Simulation summary

1. monoclinic Ba<sub>2</sub>Mo<sub>3</sub>O<sub>10</sub> (C2/m, no. 12): r2SCAN+U and HSE06 electronic permittivity 5.70, ionic permittivity 35.0, refractive index 2.39, birefringence 0.360, reflectance below the gap 0.168, electronic polarisability 29.7 Å³ per formula unit
2. Sr3Ti2VO9 (C2/m): HSE06 electronic permittivity 5.25, refractive index 2.29, birefringence 0.034, reflectance below the gap 0.154, electronic polarisability 24.8 Å³ per formula unit
3. monoclinic Al<sub>10</sub>Si<sub>2</sub>O<sub>19</sub> (Pm, no. 6): r2SCAN electronic permittivity 2.64, ionic permittivity 3.72, refractive index 1.63, birefringence 0.034, reflectance below the gap 0.057, electronic polarisability 29.1 Å³ per formula unit
4. orthorhombic CeSi<sub>3</sub>N<sub>5</sub> (P2<sub>1</sub>2<sub>1</sub>2<sub>1</sub>, no. 19): HSE06 electronic permittivity 4.82, refractive index 2.19, birefringence 0.016, reflectance below the gap 0.140, electronic polarisability 14.1 Å³ per formula unit
5. orthorhombic SrZnOSe (Cmc2<sub>1</sub>, no. 36): r2SCAN electronic permittivity 4.60, ionic permittivity 5.79, refractive index 2.15, birefringence 0.186, reflectance below the gap 0.133, electronic polarisability 11.0 Å³ per formula unit
6. Ca2CoTaO6 (P21/m): HSE06 electronic permittivity 4.96, refractive index 2.23, birefringence 0.256, reflectance below the gap 0.145, electronic polarisability 15.8 Å³ per formula unit
7. K2ZnTe2 (Ibam): HSE06 electronic permittivity 4.44, refractive index 2.11, birefringence 0.208, reflectance below the gap 0.127, electronic polarisability 22.2 Å³ per formula unit
8. tetragonal SrCaZnN<sub>2</sub> (I4mm, no. 107): r2SCAN electronic permittivity 5.70, ionic permittivity 12.5, refractive index 2.39, birefringence 0.434, reflectance below the gap 0.168, electronic polarisability 12.8 Å³ per formula unit
9. tetragonal TaVO<sub>4</sub> (I4<sub>1</sub>md, no. 109): HSE06 electronic permittivity 5.07, refractive index 2.25, birefringence 0.041, reflectance below the gap 0.148, electronic polarisability 9.15 Å³ per formula unit
10. trigonal BaMnMoO<sub>6</sub> (P312, no. 149): HSE06 electronic permittivity 4.59, refractive index 2.14, birefringence 0.456, reflectance below the gap 0.132, electronic polarisability 16.8 Å³ per formula unit
11. La2NiPtO6 (P21/c): HSE06 electronic permittivity 5.34, refractive index 2.31, birefringence 0.028, reflectance below the gap 0.157, electronic polarisability 17.6 Å³ per formula unit
12. monoclinic YBiSe<sub>3</sub> (P2<sub>1</sub>/m, no. 11): HSE06 electronic permittivity 8.46, refractive index 2.91, birefringence 0.553, reflectance below the gap 0.238, electronic polarisability 25.5 Å³ per formula unit
13. tetragonal AuAsO<sub>4</sub> (I-4, no. 82): HSE06 electronic permittivity 4.14, refractive index 2.03, birefringence 0.444, reflectance below the gap 0.116, electronic polarisability 9.94 Å³ per formula unit
14. Rh2S3 (Pbcn): r2SCAN electronic permittivity 20.5, ionic permittivity 1.39, refractive index 4.53, birefringence 0.213, reflectance below the gap 0.408, electronic polarisability 16.3 Å³ per formula unit
15. tetragonal YNbO<sub>4</sub>: r2SCAN electronic permittivity 4.42, ionic permittivity 14.2, refractive index 2.10, birefringence 0.065, reflectance below the gap 0.126, electronic polarisability 9.43 Å³ per formula unit
16. monoclinic Ba<sub>3</sub>Ag<sub>2</sub>S<sub>4</sub> (C2/m, no. 12): HSE06 electronic permittivity 5.42, refractive index 2.33, birefringence 0.026, reflectance below the gap 0.159, electronic polarisability 33.5 Å³ per formula unit
17. trigonal Y<sub>3</sub>Ga<sub>5</sub>HfO<sub>14</sub> (P321, no. 150): HSE06 electronic permittivity 3.59, refractive index 1.90, birefringence 0.051, reflectance below the gap 0.096, electronic polarisability 31.3 Å³ per formula unit
18. orthorhombic BaV<sub>6</sub>O<sub>11</sub> (Cmcm, no. 63): r2SCAN+U and HSE06 electronic permittivity 6.57, ionic permittivity 14.4, refractive index 2.56, birefringence 0.345, reflectance below the gap 0.192, electronic polarisability 30.4 Å³ per formula unit
19. Na3RhCl6 (P-31c, #163): r2SCAN electronic permittivity 2.98, ionic permittivity 2.37, refractive index 1.72, birefringence 0.035, reflectance below the gap 0.071, electronic polarisability 22.7 Å³ per formula unit
20. monoclinic Hf<sub>2</sub>TiS<sub>6</sub> (C2/m, no. 12): r2SCAN and r2SCAN+rVV10 electronic permittivity 9.45, ionic permittivity 86.4, refractive index 3.07, birefringence 1.030, reflectance below the gap 0.259, electronic polarisability 33.9 Å³ per formula unit
21. monoclinic La<sub>3</sub>BiO<sub>3</sub> (C2/m, no. 12): r2SCAN electronic permittivity 8.90, ionic permittivity 19.8, refractive index 2.98, birefringence 0.726, reflectance below the gap 0.248, electronic polarisability 27.3 Å³ per formula unit
22. hexagonal SrNiO<sub>3</sub> (P6<sub>3</sub>/mmc, no. 194): HSE06 electronic permittivity 5.30, refractive index 2.30, birefringence 0.762, reflectance below the gap 0.156, electronic polarisability 8.34 Å³ per formula unit
23. cubic Ca<sub>3</sub>Al<sub>2</sub>Si<sub>3</sub>O<sub>12</sub> (Ia-3d, no. 230): r2SCAN electronic permittivity 3.05, ionic permittivity 5.58, refractive index 1.75, birefringence 0.000, reflectance below the gap 0.074, electronic polarisability 20.2 Å³ per formula unit [measured: refractive index 1.734 (grossular, at 589 nm, synthetic)]
24. cubic CrSbTe (P2<sub>1</sub>3, no. 198): HSE06 electronic permittivity 17.3, refractive index 4.16, birefringence 0.000, reflectance below the gap 0.375, electronic polarisability 15.0 Å³ per formula unit